| compound | case | theory | remark | leading-edge position of the O K-edge XAS at σ_abs = 0.25 Mb [eV] | centroid energy of the O K-edge absorption spectrum between 528 and 548 eV [eV] | O K-edge XAS peak position (1st of 2 peaks) [eV] | O K-edge absorption peak energy (2nd of 2 peaks) [eV] |
|---|---|---|---|---|---|---|---|
| InGaZnO4 (amorphous, low density, 5.53 g/cm³) | O atom (neighbours Ga at 1.83 Å (which has 4 O), Ga at 1.88 Å (4 O), Zn at 2.07 Å (5 O); 3.77 Å from the defect) at an O vacancy (charge 0; the missing O was bonded to 1 In, 2 Ga and 1 Zn; nearest metals Zn at 1.5 Å, Ga at 1.7 Å, Ga at 2.3 Å, In at 2.4 Å and Ga at 3.7 Å), 1 eV broadening, energies calibrated against the measured ZnO peak | r2SCAN with a full core hole | such values missed their lab check; a learned potential made the glass | 532.16 | 538.36 | 535.0 | 539.9 |